DFT results

[rVV10] I1 Se1 Y1 [Pmmn], (001) in-plane biaxial strain of -3%, no out-of-plane cell relaxation: energy difference ΔE with respect to the unstrained lattice = 20.97 meV atom⁻¹, mean biaxial stress (tension positive) = -3.366 GPa
[PBEsol] InTaO4 [Cmmm], +3% shear strain between [010] and [100]: energy difference ΔE with respect to the unstrained lattice = 0.918 meV atom⁻¹, shearing stress (τ) = 0.799 GPa